Simulation summary

## In5PAs2Sb2 (R3m), at 2 GPa
DFT (PBE) results
dilatation ΔV/V: -3.995 %

## PdTe2 (P-3m1), at 1.5 GPa
DFT (r2SCAN) results
dilatation ΔV/V: -2.747 %

## Cu2La (P6/mmm), 1 GPa
DFT (PBE) results
dilatation ΔV/V: -1.504 %

## B6N5As (R32), at 1.5 GPa
rev-vdW-DF2 results
dilatation ΔV/V: -3.917 %